DFT results

monoclinic C6H10Cl2CuN14 (P21/c, No. 14) / r²SCAN+rVV10 / m_e*: 6.70 m_e
Ac3PdO6 (P-1) / DFT-r2SCAN / m_e*: 9.20 m_e
orthorhombic ThLiCsTe3 (Cmcm, No. 63) / r²SCAN+rVV10 / m_e*: 0.78 m_e
trigonal MnTmCsCl6 (P312, No. 149) / r²SCAN+U+rVV10 / m_e*: 6.00 m_e
trigonal AlGaRaO4 (P321, No. 150) / DFT-r2SCAN / m_e*: 0.39 m_e
Ba7Ti2Nb4O21 (R-3m) / DFT-r2SCAN / m_e*: 1.90 m_e
monoclinic Ho2PmRb3Se6 (C2/m, No. 12) / r²SCAN+rVV10 / m_e*: 0.52 m_e
trigonal Cs3HI2 (P-3m1, No. 164) / r²SCAN+rVV10 / m_e*: 0.54 m_e